With r²SCAN+rVV10, we obtain for the reaction Mo(C6H6)2 → C12H11Mo* + H* (by C-H scission) at a full inhibitor layer of aniline (bound by aniline → C6H6N* + ½ H2; 2.7 per nm²), less one molecule per cell, on bare W(110) slab (supercell area of 1.48 nm²) (remark: a spectator ligand has slipped on or left its metal; an unconfirmed saddle; other bonds change too) a C–H distance of the forming or breaking bond in the activated complex of 1.49 Å, a H–W distance of the forming or breaking bond in the activated complex of 1.96 Å and a C–W distance of the forming or breaking bond in the activated complex of 2.47 Å.
Calculations on the reaction Mo(MeCp)(CO)2(NO) → Mo(MeCp)(CO)(NO)* + CO (Mo(MeCp)(CO)2(NO) = dicarbonyl(methylcyclopentadienyl)(nitrosyl)molybdenum) at a full inhibitor layer of bis(dimethylamino)dimethylsilane (bound by SiMe2(NMe2)2 + H* → SiC4H12N* + C2H7N; 2.1 per nm²), less one molecule per cell, on a-SiO2 (4.1 OH/nm²) (1.45 nm² slab cell, gas phase at 10 Pa) with transition-state theory on optB88-vdW//r²SCAN+rVV10 (remark: not checked against measurements; one patch of a glass that a learned potential made; the reference layer relaxed to a lower form; the slab has a lower form; with estimated vibrations) yield a log10 of the net rate per site in s⁻¹ at 150 °C, ignoring competing reactions of -14.9, a log10 of the net rate per site in s⁻¹ at 250 °C, ignoring competing reactions of -12.5 and a log10 of the net rate per site in s⁻¹ at 350 °C, ignoring competing reactions of -10.8.
With transition-state theory on r²SCAN+rVV10, we obtain for the reaction CoCp(CO)2 → Co(C5H5)(CO)* + CO (CoCp(CO)2 = dicarbonyl(cyclopentadienyl)cobalt) on a-HfO2 (6.7 OH/nm²) (1.19 nm² slab cell, gas phase at 10 Pa) (remark: this method missed its lab check on sticking probabilities; a higher saddle may lie on the way; one patch of a glass that a learned potential made; other bonds change too; the saddle may be that of another motion) an Arrhenius activation energy of the reaction from the adsorbed state at 250 °C of 1.55 eV, a log10 of the prefactor of the reaction from the adsorbed state in s⁻¹ at 250 °C of 13.1, a common logarithm of the forward reaction rate coefficient (per second, from the adsorbed state) at 250 °C of -1.8, a log10 of the back-reaction rate constant in s⁻¹ at 250 °C of 8.3 and a log10 of the reaction probability per surface collision at 250 °C of -10.9.
With transition-state theory on rev-vdW-DF2//r²SCAN+rVV10, we obtain for the reaction C3H8ClSi* → CH2* + C2H6ClSi* at a full inhibitor layer of chlorotrimethylsilane (bound by SiMe3Cl → SiC3H8Cl* + ½ H2; 2.5 per nm²) on bare Ru(0001) slab (supercell area of 1.57 nm²) (remark: r2SCAN+rVV10 missed its lab check on layers' densities and losses; faster ways of decomposing weren't searched; some of the layer's molecules broke further as it was packed; the product can fall back, so it assumes a further step that takes 1 s; the products may lie far above their lowest places; with estimated vibrations) a log10 of the net rate per site in s⁻¹ at 150 °C, ignoring competing reactions of 3.0, a log10 of the net rate per site in s⁻¹ at 250 °C, ignoring competing reactions of 2.2, a log10 of the net rate per site in s⁻¹ at 350 °C, ignoring competing reactions of 1.7 and a log10 of the net rate per site in s⁻¹ at 450 °C, ignoring competing reactions of 1.3.
With transition-state theory on rev-vdW-DF2//r²SCAN+rVV10, we obtain for the reaction Mo(CO)6 → Mo(CO)5* + CO* at a full inhibitor layer of 1-hexyne (bound by BuCCH → C6H9* + ½ H2; 5.6 per nm²), less one molecule per cell, on bare TiN(100) (1.78 nm² cell, gas at 10 Pa) (remark: not checked against measurements; from a constrained structure, not a true saddle; the product can fall back, so it assumes a further step that takes 1 s; with estimated vibrations) a log10 of the net rate per site in s⁻¹ at 150 °C, ignoring competing reactions of -19.8, a log10 of the net rate per site in s⁻¹ at 250 °C, ignoring competing reactions of -19.1 and a log10 of the net rate per site in s⁻¹ at 350 °C, ignoring competing reactions of -18.5.
Calculations on RuO4 adsorbed on Cu(100)-c(2×2)-Cl (fourfold hollow sites) (1.01 nm² slab cell, gas phase at 10 Pa) with transition-state theory on rev-vdW-DF2//r²SCAN+rVV10 (remark: not checked against measurements) yield a common logarithm of the fraction of sites occupied by the intact molecule at equilibrium at 250 °C, disregarding reactions of -9.1.
With transition-state theory on rev-vdW-DF2//r²SCAN+rVV10, we obtain for bis(cyclopentadienyl)ruthenium adsorbed on H-passivated Si(110) with a single H bonded to every outermost Si atom (supercell area of 1.25 nm²) (remark: not checked against measurements) a log10 of the first-order rate constant for molecular desorption in s⁻¹ at 150 °C of 12.5.